Simulation summary

HSE predicts that TaNbMn (space group Imma) (remark: doubtful: it relaxed to a cell whose proportions differ from the given one's by over 8%) has a lowest Γ-point phonon frequency excluding acoustic modes (imaginary reported as negative) of 116.5 1/cm. HSE12 predicts that the barium copper germanide BaCuGe3 (space group I4mm, #107) (on the lattice of BaAuGe3) has a lowest Γ-point phonon frequency excluding acoustic modes (imaginary reported as negative) of 88.92 1/cm. PET-OMAD-S (machine-learned potential) predicts that intermetallic LaSc2Ga3 (space group P4/mmm, #123) (-0.8% biaxial strain in the (001) plane) has a lowest Γ-point phonon frequency excluding acoustic modes (imaginary reported as negative) of 80.24 1/cm. r²SCAN gives the lithium silver bromide Li3AgBr4 (space group I-42m, #121) a lowest Γ-point phonon frequency excluding acoustic modes (imaginary reported as negative) of 41.08 1/cm, a direction-averaged optical dielectric constant of 2.951, a long-wavelength refractive index n∞ averaged over polarisation directions of 1.718 and an extraordinary minus ordinary refractive index of -0.005. HSE predicts that the strontium tin telluride Sr4SnTe5 (space group R-3m, #166) has a lowest Γ-point phonon frequency excluding acoustic modes (imaginary reported as negative) of 33.61 1/cm. rVV10 predicts that NbPtS3Se (space group P3m1) has a lowest Γ-point phonon frequency excluding acoustic modes (imaginary reported as negative) of 12.00 1/cm. LDA predicts that Al4P3As (space group Amm2) has a lowest Γ-point phonon frequency excluding acoustic modes (imaginary reported as negative) of 85.16 1/cm. PET-OMat-S (machine-learned potential) gives the aluminum tantalum carbide Al2TaC3 (space group P-3m1, #164) a lowest Γ-point phonon frequency excluding acoustic modes (imaginary reported as negative) of 55.06 1/cm. HSE predicts that Ba2LaRuO6 (space group P-1) (remark: not the ground state) has a lowest Γ-point phonon frequency excluding acoustic modes (imaginary reported as negative) of 43.21 1/cm. r²SCAN predicts that In5As4Sb (space group Imm2, #44) has a lowest Γ-point phonon frequency excluding acoustic modes (imaginary reported as negative) of 40.70 1/cm. MACE-MPA-0 (machine-learned potential) predicts that Al3B2P3As2 (space group R3m, #160) (+1.5% biaxial strain in the (0001) plane) has a lowest Γ-point phonon frequency excluding acoustic modes (imaginary reported as negative) of 65.78 1/cm. r²SCAN predicts that intermetallic Rh2CdPb3 (space group Fmmm, #69) has a lowest Γ-point phonon frequency excluding acoustic modes (imaginary reported as negative) of -48.94 1/cm.